formula  case  method  remark  shift of the valence band edge on doping (aligned at the host's cores) [eV]  spectral weight kept by the valence band edge [%]  share of the valence band edge on Bi [%]
bismuth-doped In2O3 (Ia-3) with [Bi_In] = 1.9×10²¹ cm⁻³ (6.25% of that sublattice)  periodic array of neutral dopants, site beside 6 O, at the undoped r2SCAN lattice, site symmetry -3, no spin-orbit coupling  r²SCAN  not checked against measurements; another form is close in energy, and other methods may prefer it  -0.054  94  0.4